| Crystal | Symmetry | Functional | Formation enthalpy [eV/atom] |
|---|---|---|---|
| magnesium titanium nitride Mg2Ti3N5 | R-3m | r²SCAN | -1.65 |